O vacancy near the amorphous SiO2/amorphous InGaZnO4 interface (model 2), d = 2.3 Å from interface 1 into a-InGaZnO4, first shell 1 Ga / 1 In / 1 Zn; DFT-HSE06 (remark: one site in one model); net spin moment (charge state 0) 0.00 μB; shortest distance across the vacancy, Ga-In (charge state 0) 2.63 Å
regular Si-Si bond with added F near the interface of nitrided SiO2 on Si(001), Si side of interface 1, d = 1.2 Å; DFT-HSE06 (remark: one site in one model); net spin moment (charge state +1) 0.00 μB; length of the F atom's shortest bond, to Si (charge state +1) 1.655 Å; intrinsic atomic orbital (IAO) charge of the F atom (charge state +1) -0.52 e
C interstitial at SiO2/4H-SiC interfaces on the two polar faces, d = 4.2 Å on the 4H-SiC side of interface 1 with SiO2, Si face (0001), bonding 1C+2Si (q = +2), 1C+3Si (q = -2); DFT-HSE06 (remark: one site in one model); net spin moment (charge state +1) 1 μB; length of the C atom's shortest bond, to C (charge state +1) 1.307 Å; intrinsic atomic orbital (IAO) charge of the C atom (charge state +1) -0.53 e; largest Hirshfeld spin of one atom, on C (charge state +1) 0.46 μB
an O vacancy with added S near the interface of amorphous Al2O3 on amorphous InGaZnO4, 6.4 Å into the amorphous InGaZnO4 from interface 1; DFT-HSE06 (remark: one site in one model; its depth differs with its charge); net spin moment (charge state +2) 0.00 μB; length of the S atom's shortest bond, to O (charge state +2) 1.627 Å; intrinsic atomic orbital (IAO) charge of the S atom (charge state +2) -0.01 e